DFT results

HSE06 on r2SCAN geometries predicts that an ordered alloy formed by replacing 1 out of every 8 Ga atoms with Si in gallium monoarsenide (F-43m) (neutral Ga7SiAs8 cell of symmetry F-43m, in shear on (111) along [11-2], other stresses relaxed) (remark: on a coarse k-mesh that may miss the band edges) has a band gap (from the highest filled to the lowest empty level, so zero if the guest adds carriers, at r2SCAN's highest stress) of 0.00 eV.
r2SCAN gives boron monoarsenide (F-43m) (in compression along [100], other stresses relaxed) (remark: on a coarse k-mesh that may miss the band edges) a band gap (at r2SCAN's highest stress) of 0.00 eV.
HSE06 on r2SCAN geometries gives silicon(IV) oxide (P4_12_12) (α-cristobalite structure, in tension along [001], other stresses relaxed) (remark: past the first instability in r2SCAN; on a coarse k-mesh that may miss the band edges) a band gap (at r2SCAN's highest stress) of 2.22 eV.
r2SCAN gives brittle cleavage on a (111) plane containing an interstitial lithium layer in carbon (Fd-3m) (4.56 Li per nm² or 1 per 4 primitive cells of the plane, neutral cell, cut between atomic planes 1.54 Å apart) (remark: on a k-mesh that may miss the band edges) a calculated band gap (rigidly separated, far apart) of 0.00 eV.
r2SCAN predicts that trigermanium tetranitride (P6_3/m) (β-Si3N4-type structure, in tension along [10-10], other stresses relaxed) (remark: on a k-mesh that may miss the band edges) has a calculated band gap (at 0% tensile strain) of 2.56 eV, a calculated band gap (at 1% tensile strain) of 2.49 eV, a calculated band gap (at 2.5% tensile strain) of 2.38 eV, a calculated band gap (at 5% tensile strain) of 2.14 eV, a calculated band gap (at 7.5% tensile strain) of 1.84 eV and a calculated band gap (at 10% tensile strain) of 1.52 eV.
HSE06 on r2SCAN geometries gives aluminium nitride (F-43m) (in tension along [100], other stresses relaxed) (remark: past the first instability in r2SCAN; on a coarse k-mesh that may miss the band edges) a band gap (at r2SCAN's highest stress) of 0.00 eV.
r2SCAN gives brittle cleavage on a (-111) plane containing an interstitial hydrogen layer in hafnium(IV) oxide (P2_1/c) (baddeleyite structure, axes a < b < c, β = 100°, 4.57 H per nm² or 2 per primitive cell of the plane, neutral cell, cut between atomic planes 0.67 Å apart, with O outermost on both sides) (remark: on a k-mesh that may miss the band edges) a calculated band gap (at a rigid opening of 2.2 Å) of 3.21 eV.
r2SCAN gives zirconium(IV) oxide (Pca2_1) (polar orthorhombic structure, axes b < c < a, in shear on (110) along [001], other stresses relaxed) (remark: on a k-mesh that may miss the band edges; past the peak, where the crystal may have given way) a calculated band gap (at 8.3% shear strain) of 4.36 eV.
r2SCAN predicts that InN (P63mc) (wurtzite structure, in tension along [10-10], other stresses relaxed) (remark: on a k-mesh that may miss the band edges) has a calculated band gap (at 0% tensile strain) of 0.00 eV, a calculated band gap (at 1% tensile strain) of 0.00 eV, a calculated band gap (at 2.5% tensile strain) of 0.00 eV, a calculated band gap (at 5% tensile strain) of 0.00 eV, a calculated band gap (at 7.5% tensile strain) of 0.00 eV and a calculated band gap (at 10% tensile strain) of 0.00 eV.
HSE06 on r2SCAN geometries predicts that zinc monoxide (P6_3mc) (wurtzite structure, in tension along [10-11], other stresses relaxed) (remark: on a coarse k-mesh that may miss the band edges) has a band gap (at r2SCAN's highest stress) of 1.91 eV.
r2SCAN predicts that cleavage on the (110) plane of NaCl (Fm-3m) (cut between atomic planes 1.98 Å apart, with Na and Cl outermost on both sides) (remark: on a k-mesh that may miss the band edges) has a calculated band gap (at a rigid opening of 0.64 Å) of 5.57 eV.
HSE06 on r2SCAN geometries gives barium difluoride (Fm-3m) (fluorite-type structure, in tension along [111], other stresses relaxed) (remark: on a coarse k-mesh that may miss the band edges) a band gap (at r2SCAN's highest stress) of 8.45 eV.
r2SCAN+rVV10 predicts that cleavage along the (10-10) plane of zirconium disulphide (P-3m1) (1T polytype, cut between atomic planes 1.06 Å apart, with S outermost on both sides) (remark: on a k-mesh that may miss the band edges) has a calculated band gap (at a rigid opening of 1.05 Å) of 1.19 eV, a calculated band gap (at a rigid opening of 1.4 Å) of 1.22 eV, a calculated band gap (at a rigid opening of 1.9 Å) of 1.20 eV, a calculated band gap (at a rigid opening of 2.6 Å) of 1.21 eV and a calculated band gap (at a rigid opening of 3.6 Å) of 1.23 eV.
r2SCAN predicts that a free-standing 0.42 nm diameter [100] nanowire of Nb3Al (Pm-3n) (4 atoms per repeat, as AlNb3) (remark: another spin state competes) has a calculated band gap of 0.44 eV. Measurements on undoped Nb3Al (Pm-3n) find a band gap of 0 eV (a metal, no gap).
r2SCAN predicts that zinc monosulfide (P6_3mc) (wurtzite structure, in shear on (0001) along [1-100], other stresses relaxed) (remark: on a k-mesh that may miss the band edges) has a calculated band gap (at 17.5% shear strain) of 2.34 eV, a calculated band gap (at 21% shear strain) of 2.26 eV, a calculated band gap (at 24.5% shear strain) of 2.18 eV, a calculated band gap (at 28% shear strain) of 2.12 eV, a calculated band gap (at 30.2% shear strain) of 2.08 eV and a calculated band gap (at 31.5% shear strain) of 2.06 eV.